Calculated properties

In₂O₂F₆ [Fmmm, No. 69] by r²SCAN+rVV10 → magnetization 0.14 T
NpPa₂O₇ [R-3m, No. 166] by r2SCAN → magnetization 0.26 T
BiSnTi₆ [Pm-3, No. 200] by r2SCAN → magnetization 0.48 T, electron spin polarisation at εF -40 %
Np₂Y₃O₁₀ [C2/m, No. 12] by r2SCAN → magnetization 0.19 T, electron spin polarisation at εF 100 %
Ni5Pt7 [Pmmm] by r2SCAN → magnetization 0.45 T, electron spin polarisation at εF -43 %
Mn₆CrP₄ [P-6m2, No. 187] by r2SCAN → magnetization 1.56 T, electron spin polarisation at εF -12 %
CuTi₄C₃ [P6₃/mmc, No. 194] by r2SCAN → magnetization 0.060 T, electron spin polarisation at εF -26 %
UInK₂Br₆ [C2/m, No. 12] by r²SCAN+U → magnetization 0.088 T
AlZn₂Ba₆ [Immm, No. 71] by r2SCAN → magnetization 0.016 T, electron spin polarisation at εF 6 %
Cr₃MnMg₂S₈ [R-3m, No. 166] by r2SCAN → magnetization 0.57 T, electron spin polarisation at εF 100 %
V2NiPd6 [Fmmm] by r2SCAN → magnetization 0.25 T, electron spin polarisation at εF 52 %
UOS (uranium oxysulfide) [P4/nmm, No. 129] by r2SCAN → magnetization 0.47 T, electron spin polarisation at εF 100 %
U₃MnLi₄Se₈ [R-3m, No. 166] by r2SCAN → magnetization 0.094 T, electron spin polarisation at εF 100 %
Cr₂PdBaO₈ [P-3, No. 147] by r2SCAN → magnetization 0.13 T
RhCu₂K₃F₉ [C2/m, No. 12] by r²SCAN+U → magnetization 0.057 T, electron spin polarisation at εF -100 %
RuNiBa₂O₆ [Fm-3m, No. 225] by r²SCAN+U → magnetization 0.36 T, electron spin polarisation at εF 100 %